* Mg2BeCo5B2 in P4/mbm: DFT (PBE) formation energy -0.2 eV atom⁻¹
* Hf2N2Se in Immm: vdW-DF3-opt1 formation energy -1.8 eV atom⁻¹
* TiCuSiP in P4/nmm: DFT (PBEsol) formation energy -0.7 eV atom⁻¹
* RbCaCO3F in P-6m2: DFT (PBEsol) formation energy -2.5 eV atom⁻¹
* Co2Mg3 in P-3m1: HSE06 hybrid DFT (remark: doubtful: it includes the strain energy of another functional's geometry) formation energy 0.2 eV atom⁻¹
* NiRuAl3 in Cmmm: DFT (PBEsol) formation energy -0.6 eV atom⁻¹
* Mg4S2I3Br in Cm: rVV10 formation energy -1.5 eV atom⁻¹
* LaPtGa5 in P4/mmm: DFT-LDA (remark: doubtful: it includes the strain energy of another functional's geometry) formation energy -0.6 eV atom⁻¹
* pyrite-type PbO2 in Pa-3: r2SCAN meta-GGA formation energy -1.0 eV atom⁻¹; vs experimental value: PbO2 (tetragonal, P42/mnm): formation enthalpy = -277.4 kJ/mol (298 K)
* Ag3Cl5 in C2/m: PET-OMat-S (machine-learned potential) (remark: doubtful: it relaxed to a cell whose proportions differ from the given one's by over 8%) formation energy -0.6 eV atom⁻¹
* LaInSeTe in R3m: TPSS formation energy -1.2 eV atom⁻¹
* Zn4P6N12S in I-43m: DFT (PBEsol) formation energy -0.7 eV atom⁻¹
* Pd2S3 in R-3m: SG4 (remark: doubtful: it includes the strain energy of another functional's geometry) formation energy -0.2 eV atom⁻¹
* ordered In0.8Ga0.2P in I-4: vdW-DF-C09 formation energy -0.2 eV atom⁻¹
* C6H8Br4Hg2N2 in P-1: optB88-vdW (remark: doubtful: it includes the strain energy of another functional's geometry) formation energy -0.3 eV atom⁻¹
* LiScHfCoCu2Al3 in Pm: r2SCAN meta-GGA formation energy -0.3 eV atom⁻¹
* LiAg2SbSe4 in P-42m: PET-OMat-S (machine-learned potential) formation energy -0.3 eV atom⁻¹
* C6H5FN2 in P-1: HSE06+D3(BJ) formation energy -0.2 eV atom⁻¹
* C10H8Cl2CuI2N2 in P-1: r2SCAN+D3(BJ)-ATM formation energy -0.1 eV atom⁻¹
* PbCd6Te7 in R3m: AM05 (remark: doubtful: it includes the strain energy of another functional's geometry) formation energy -0.3 eV atom⁻¹
* ordered AlAs0.75Sb0.25 in P-4m2: PET-OMAD-S (machine-learned potential) formation energy -0.3 eV atom⁻¹
* Ta2W3Mo2 in R-3m: PET-MAD-S 1.6 (machine-learned potential) formation energy -0.1 eV atom⁻¹
* CaNiO3 in Pm-3m: r2SCAN meta-GGA formation energy -1.7 eV atom⁻¹
* UCoAs2 in P4/nmm: MACE-MPA-0 (machine-learned potential) formation energy -0.6 eV atom⁻¹